formula & space group & functional & result \\
\hline
MgZnSnGeO6 & R3 & PBEsol & elastic stiffness c44 44.05 GPa; maximum zone-centre vibrational frequency of the computational cell 641.3 cm^-1; E$_{mix}$ (ref. MgZnSn$_2$O$_6$ and MgZnGe$_2$O$_6$, both R3) 7.739 meV per atom; Poisson's ratio (Hill) 0.318; polycrystalline longitudinal elastic wave velocity v$_l$ 6.414 km/s; speed of sound (shear waves, polycrystal) 3.317 km/s \\
Mg$_3$O$_6$Se & R$\bar{3}$, #148 & PBEsol & elastic stiffness c44 84.85 GPa; maximum zone-centre vibrational frequency of the computational cell 743.8 cm^-1; Poisson's ratio (Hill) 0.252; polycrystalline longitudinal elastic wave velocity v$_l$ 7.871 km/s; speed of sound (shear waves, polycrystal) 4.532 km/s; Debye temperature from elastic constants 689.6 K \\
Al$_2$InO$_6$Sc & R3, #146 & MACE-MPA-0+D3(BJ) (machine-learned potential) & elastic stiffness c44 88.71 GPa; maximum zone-centre vibrational frequency of the computational cell 681.5 cm^-1; E$_{mix}$ (ref. ScAl$_3$O$_6$ and ScIn$_3$O$_6$, both R3) 53.23 meV per atom; Poisson's ratio (Hill) 0.294; polycrystalline longitudinal elastic wave velocity v$_l$ 8.074 km/s; speed of sound (shear waves, polycrystal) 4.361 km/s \\
Ga$_3$O$_6$Sc & R3, #146 & SevenNet-l3i5 (machine-learned potential) & elastic stiffness c44 64.83 GPa; maximum zone-centre vibrational frequency of the computational cell 634.7 cm^-1; Poisson's ratio (Hill) 0.323; polycrystalline longitudinal elastic wave velocity v$_l$ 7.129 km/s; speed of sound (shear waves, polycrystal) 3.647 km/s; Debye temperature from elastic constants 554.8 K \\
alpha-MgH2 & P42/mnm & r2SCAN & elastic stiffness c44 41.22 GPa; Poisson's ratio (Hill) 0.212; polycrystalline longitudinal elastic wave velocity v$_l$ 8.491 km/s; speed of sound (shear waves, polycrystal) 5.132 km/s; Debye temperature from elastic constants 784.7 K \\
Al5InP5As & R3 & GFN1-xTB (tight binding) & elastic stiffness c44 25.67 GPa; maximum zone-centre vibrational frequency of the computational cell 398.3 cm^-1; E$_{mix}$ (ref. In$_6$P$_5$As and Al$_6$P$_5$As, both R3) -108.0 meV per atom; Poisson's ratio (Hill) 0.295; empirical-model Hv 4.844 GPa; polycrystalline longitudinal elastic wave velocity v$_l$ 6.082 km/s \\
Cd$_2$STe & P3m1, #156 & Stillinger-Weber (force field) & elastic stiffness c44 25.60 GPa; Poisson's ratio (Hill) 0.272; polycrystalline longitudinal elastic wave velocity v$_l$ 3.906 km/s; speed of sound (shear waves, polycrystal) 2.186 km/s; Debye temperature from elastic constants 235.4 K \\
AsGaInN & P3m1, #156 & PET-OMat-S (machine-learned potential) & elastic stiffness c44 27.12 GPa \\
Al$_4$CuPt & P4/mmm, #123 & PET-MAD-S 1.6 (machine-learned potential) & elastic stiffness c44 53.37 GPa; Poisson's ratio (Hill) 0.308; polycrystalline longitudinal elastic wave velocity v$_l$ 5.287 km/s; speed of sound (shear waves, polycrystal) 2.786 km/s; Debye temperature from elastic constants 363.1 K \\
Pb3SSeTe & P3m1 & PET-MAD-S 1.6 (machine-learned potential) & elastic stiffness c44 37.37 GPa; Poisson's ratio (Hill) 0.286; polycrystalline longitudinal elastic wave velocity v$_l$ 3.154 km/s; speed of sound (shear waves, polycrystal) 1.727 km/s; Debye temperature from elastic constants 183.7 K \\
CoOPtSe & R3m, #160 & PET-MAD-S 1.6 (machine-learned potential) & elastic stiffness c44 53.79 GPa \\
AsK$_2$SbSn$_2$ & P3m1, #156 & MACE-MPA-0+D3(BJ) (machine-learned potential) & elastic stiffness c44 17.98 GPa; Poisson's ratio (Hill) 0.277; polycrystalline longitudinal elastic wave velocity v$_l$ 3.397 km/s; speed of sound (shear waves, polycrystal) 1.887 km/s; Debye temperature from elastic constants 197.6 K \\
Cd$_2$HgSSe$_2$ & P3m1, #156 & r2SCAN & elastic stiffness c44 13.08 GPa; maximum zone-centre vibrational frequency of the computational cell 284.7 cm^-1; Poisson's ratio (Hill) 0.371; polycrystalline longitudinal elastic wave velocity v$_l$ 3.477 km/s; speed of sound (shear waves, polycrystal) 1.574 km/s; Debye temperature from elastic constants 174.2 K \\
zinc indium selenide & I$\bar{4}$, #82 & PET-OMat-S+D3(BJ) (machine-learned potential) & elastic stiffness c44 26.89 GPa; Poisson's ratio (Hill) 0.269; polycrystalline longitudinal elastic wave velocity v$_l$ 3.303 km/s; speed of sound (shear waves, polycrystal) 1.857 km/s; Debye temperature from elastic constants 205.8 K \\
GaAlBi2 & P3m1 & SevenNet-l3i5 (machine-learned potential) & elastic stiffness c44 9.76 GPa \\
CrHfN$_3$Ti & I4mm, #107 & MACE-MPA-0 (machine-learned potential) & elastic stiffness c44 68.90 GPa; Poisson's ratio (Hill) 0.308; polycrystalline longitudinal elastic wave velocity v$_l$ 6.389 km/s; speed of sound (shear waves, polycrystal) 3.365 km/s; Debye temperature from elastic constants 517.1 K \\
LaYSb2 & R-3m & MACE-MPA-0 (machine-learned potential) & elastic stiffness c44 44.66 GPa; Poisson's ratio (Hill) 0.249; polycrystalline longitudinal elastic wave velocity v$_l$ 4.012 km/s; speed of sound (shear waves, polycrystal) 2.320 km/s; Debye temperature from elastic constants 240.1 K \\
Co$_3$GeSi$_2$Ti$_3$ & P$\bar{6}$, #174 & MACE-MPA-0 (machine-learned potential) & elastic stiffness c44 117.1 GPa \\
Al$_8$InPb$_3$ & P$\bar{3}$m1, #164 & MACE-MPA-0 (machine-learned potential) & elastic stiffness c44 7.23 GPa; maximum zone-centre vibrational frequency of the computational cell 239.6 cm^-1; Poisson's ratio (Hill) 0.437; polycrystalline longitudinal elastic wave velocity v$_l$ 2.966 km/s; speed of sound (shear waves, polycrystal) 0.993 km/s; Debye temperature from elastic constants 119.5 K \\
Co$_4$HfSi$_4$Zr & P4/mmm, #123 & PET-OMat-S (machine-learned potential) & elastic stiffness c44 103.8 GPa; Poisson's ratio (Hill) 0.267 \\
Ca2WMoO8 & I-4 & PET-OMat-S (machine-learned potential) & elastic stiffness c44 25.71 GPa \\
InN$_2$Sc & R$\bar{3}$m, #166 & MACE-MPA-0 (machine-learned potential) & elastic stiffness c44 77.28 GPa \\
Al$_5$Ga$_2$ & R$\bar{3}$m, #166 & PET-OMAD-S (machine-learned potential) & elastic stiffness c44 20.31 GPa \\
Pt3Ni5Si4 & P3m1 & SevenNet-0 (machine-learned potential) & elastic stiffness c44 34.18 GPa; Poisson's ratio (Hill) 0.432 \\